r2SCAN predicts that ordered Ta0.5Nb0.5Pt (C2/m) (+2.4% biaxial strain in the (001) plane) has a D(E) averaged from about 0.2 eV below to about 0.2 eV above EF of 0.823 states/eV per atom, an E_strain of 26.30 meV/atom and an average in-plane stress (tensile positive) of 10.20 GPa.
HSE06 gives InPd3Sr2 (R-3m) an E_form of -0.77 eV/atom.